* Zr3Rh (Pm-3n): HSE06 computed band-gap energy 0.00 eV; vs experiment: Zr3Rh (phase not stated): band gap 0 eV (a metal, no gap)
* ordered Cs0.5K0.5AlPb (P4mm): HSEsol computed band-gap energy 0.00 eV
* TeAsCl (P3m1): rev-vdW-DF2 computed band-gap energy 1.01 eV
* RuCuAl4 (P4/mmm), biaxial ε_∥ = +2.25%, (001) plane: PBEsol computed band-gap energy 0.00 eV
* C8H4I2O2 (C2/c), same cell size and shape as C8H4Br2O2: LDA computed band-gap energy 2.97 eV
* Li2Ge2Se3 (C2/m): PBEsol computed band-gap energy 0.66 eV
* Ga4As3N (Pm-3m): HSE06 computed band-gap energy 0.00 eV
* Pb2ZnSn3S6 (C2/m), same cell size and shape as Pb2CdSn3S6: PBEsol computed band-gap energy 0.25 eV